Calculated properties

Se_C^0 in Hf2CSe in No. 194 (32-atom cell, chemical potentials of the pure elements) was studied in TM (remark: doubtful: it includes the strain energy of another functional's geometry), where its formation energy equals 2.12 eV. Within r2SCAN+SOC, a neutral Mg vacancy (site 2 of 3) in Mg5Pd in P4/mmm (24-atom cell, Pd-rich) (remark: doubtful: it includes the strain energy of another functional's geometry) is found to have a formation energy of 1.40 eV.